Computed values

orthorhombic Co$_{4}$AsSb$_{3}$ (Pmm2, No. 25), P$_\text{As}$, 1 out of 4 by PBEsol -> density of electronic states g(E) within roughly 0.4 eV on either side of the Fermi level 0.689 states/eV per atom
trigonal Mg$_{3}$Cu$_{2}$Zn$_{2}$P$_{4}$ (P$\bar{3}$m1, No. 164), Al$_\text{Zn}$, 1 out of 8 by r2SCAN -> density of electronic states g(E) within roughly 0.4 eV on either side of the Fermi level 0.124 states/eV per atom
hexagonal Mg$_{3}$Y$_{3}$IrPt$_{2}$ (P$\bar{6}$2m, No. 189) by r2SCAN+D3(BJ) -> density of electronic states g(E) within roughly 0.2 eV on either side of the Fermi level 0.613 states/eV per atom
hexagonal YAl$_{3}$C$_{3}$ (P6$_{3}$/mmc, No. 194), In$_\text{Al}$ (3-fold site), 1 out of 18 by MS-PBEl (remark: doubtful: it includes the strain energy of another functional's geometry) -> energy of substitution 2.66 eV
monoclinic Y$_{3}$Sc$_{2}$InN$_{6}$ (C2/m, No. 12), La$_\text{Y}$ (site 1 of 2), 1 out of 9 by HSE06 (remark: doubtful: the cells may differ in a second way, such as a distortion that only some of them made, so their differences needn't come from the stated change) -> calculated widest band gap in the vicinity of the Fermi level 1.679 eV, calculated energy gap between occupied and unoccupied states 1.679 eV
niggliite (PtSn), Ir$_\text{Pt}$, 1 out of 16 by r2SCAN -> energy of substitution 0.57 eV
monoclinic Na$_{2}$InRhO$_{4}$ (P2/m, No. 10), Cd$_\text{In}$, 1 out of 4 by r2SCAN -> total spin moment per cell 1 μ_B, maximum spin magnetic moment on a single atom 0.157 μ_B
magnesium metasilicate post-perovskite, Ni$_\text{Mg}$, 1 out of 10 by HSE06 -> lattice constant a 2.676 Å, lattice parameter b 9.111 Å, c 6.665 Å, ⟨d$_{NN}$⟩ (dopant site, 8-fold coordination) 2.229 Å, volumetric strain based on volume per atom 0.475 %
tetragonal triuranium silicide(101) slab (I4/mcm, No. 140), film thickness 9.7 Å by PBEsol+SOC (remark: doubtful: it includes the strain energy of another functional's geometry) -> surface formation energy 1.97 J/m^2
CaMnSb2 (P4/nmm), (100) surface, 4.3 Å film by CHGNet 0.3.0 (machine-learned potential) (remark: not the ground state) -> surface formation energy 0.51 J/m^2
tetragonal HfNb$_{2}$Mo (P4/mmm, No. 123) by PBEsol -> C$_{13}$ 122.2 GPa, C$_{33}$ 233.2 GPa, C$_{44}$ 39.85 GPa, VRH Poisson's ratio 0.361, longitudinal wave speed c$_{L}$ in a polycrystal 4.719 km s⁻¹, polycrystalline shear wave velocity 2.203 km s⁻¹
trigonal HgGeS (P3m1, No. 156) by r2SCAN -> formation enthalpy -0.14 eV/atom
monoclinic Sr$_{4}$Sn$_{4}$O$_{11}$ (Pm, No. 6) by PBE0 -> calculated energy gap between occupied and unoccupied states 1.378 eV
monoclinic Bi$_{2}$InS$_{4}$Cl (C2/m, No. 12), Pb$_\text{Bi}$, 1 out of 6 by r2SCAN+rVV10 -> total spin moment per cell 0.926 μ_B, maximum spin magnetic moment on a single atom 0.143 μ_B
ScIn2N3 (Immm) by LDA -> calculated direct band gap 1.350 eV
rhombohedral YScSe$_{2}$ (R3m, No. 160) by LDA -> calculated band gap E$_{g}$ 0.00 eV